Calculated properties

crystal; symmetry; method; remark; calculated band gap [eV]
Cu3 F2 O6 Se2; C2/m, No. 12; HSE06 hybrid DFT; -; 3.7
F4 K1 Ti1; Pnma, No. 62; r2SCAN+U; -; 2.2
Co1 Np1 Rb1 Se3; P21/m, No. 11; r2SCAN+rVV10; -; 0.0
In1 Y4; I4/m, No. 87; r2SCAN meta-GGA; -; 0.0
AgCmTe2; P-421m; r2SCAN+rVV10; -; 1.2
Cl12 Re1 Te2; P-1, No. 2; HSE06 hybrid DFT; -; 2.5
InAlF4; P4/mmm; r2SCAN meta-GGA; -; 3.5
K1 Mo1 O4 Rb2; C2, No. 5; r2SCAN+U; -; 1.7
Ge1 La1 N1 Ru1; P4/nmm, No. 129; HSE06 hybrid DFT; -; 0.0
Bi1 Sc1 Se2; R-3m, No. 166; HSE06 hybrid DFT; -; 0.0
Al5 Ga1 Ir6; Cmmm, No. 65; r2SCAN meta-GGA; -; 0.0
La1 P1 Pd2 Pt1; P4/nmm, No. 129; HSE06 hybrid DFT; -; 0.0
F7 K3 Li2; P2/m, No. 10; HSE06 hybrid DFT; -; 0.0
Ca5CdSe6; C2/m; HSE06 hybrid DFT; -; 3.0
Fe1 Pd2 Pt2; I4/mmm, No. 139; r2SCAN meta-GGA; -; 0.0
Na3 Nd3 Se8 Zr1; R-3m, No. 166; r2SCAN+rVV10; 4f levels left out; 1.7